Computed values

PBEsol+DMFT gives tetragonal MgRuCo2C in P4/mmm, tetragonal ((001) biaxial strain, ε = +3%) a largest lasting moment of a d shell in the paramagnet of 0.683 μB, a largest instantaneous moment of a d shell of 1.520 μB and a mass enhancement of the quasiparticles of 2.208. PBEsol+DMFT predicts that CsCl-type NiMn has a largest lasting moment of a d shell in the paramagnet of 3.539 μB and a largest instantaneous moment of a d shell of 3.689 μB. PBEsol+DMFT gives monoclinic Fe3CoPt2 in C2/m, monoclinic a largest lasting moment of a d shell in the paramagnet of 2.324 μB and a largest instantaneous moment of a d shell of 2.657 μB. PBEsol+DMFT predicts that marcasite rhodium pernitride (uniaxial strain ∥ [010]: -0.8%) has a largest lasting moment of a d shell in the paramagnet of 0.089 μB, a largest instantaneous moment of a d shell of 1.257 μB and a mass enhancement of the quasiparticles of 1.096. PBEsol+DMFT gives cubic strontium iron niobate in Fm-3m, cubic a largest lasting moment of a d shell in the paramagnet of 4.663 μB and a largest instantaneous moment of a d shell of 4.695 μB. PBEsol+DMFT gives orthorhombic AgCu4CoSn2 in Pmm2, orthorhombic (biaxially strained by +2% in the (010) plane, cell otherwise fixed) a largest lasting moment of a d shell in the paramagnet of 1.069 μB, a largest instantaneous moment of a d shell of 1.632 μB and a mass enhancement of the quasiparticles of 2.364. PBEsol+DMFT predicts that rhombohedral CrBiTe2 in R-3m, rhombohedral (at 4.5 GPa) has a largest lasting moment of a d shell in the paramagnet of 2.928 μB and a largest instantaneous moment of a d shell of 3.224 μB. PBEsol+DMFT gives monoclinic Pd5Sn in C2/m, monoclinic (lattice parameters set to Au5Sn values) a largest lasting moment of a d shell in the paramagnet of 0.036 μB, a largest instantaneous moment of a d shell of 0.669 μB and a mass enhancement of the quasiparticles of 1.083. PBEsol+DMFT predicts that orthorhombic CrRuP in Pnma, orthorhombic (at 2.5 GPa) has a largest lasting moment of a d shell in the paramagnet of 3.063 μB and a largest instantaneous moment of a d shell of 3.410 μB. PBEsol+DMFT gives tetragonal LaNiBi2 in P4/nmm, tetragonal a largest lasting moment of a d shell in the paramagnet of 0.097 μB, a largest instantaneous moment of a d shell of 0.964 μB and a mass enhancement of the quasiparticles of 1.236. PBEsol+DMFT predicts that trigonal GeMn2F6 in P-31m, trigonal has a largest lasting moment of a d shell in the paramagnet of 4.916 μB and a largest instantaneous moment of a d shell of 4.924 μB. PBEsol+DMFT gives tetragonal CoAu5 in P4/mmm, tetragonal ((001) biaxial strain, ε = +0.75%) a largest lasting moment of a d shell in the paramagnet of 1.781 μB and a largest instantaneous moment of a d shell of 1.933 μB.